Task: estimate the r²SCAN result for Al substituting for Co in TiMnCo4 (space group F-43m) (1 in 16) (remark: doubtful).
Answer: density of states within about 0.4 eV of the Fermi energy 0.862 states/eV per atom, spin polarization around the Fermi energy -44.98 %, net μ_spin per cell 35.63 μ_B and maximum local spin moment 3.788 μ_B

Task: estimate the HSE06 result for a neutral Cu vacancy in CaScCu2Ga2 (space group P-3m1) (36-atom cell, from the pure elements) (remark: doubtful: it includes the strain energy of another functional's geometry).
Answer: ΔE_f 1.5 eV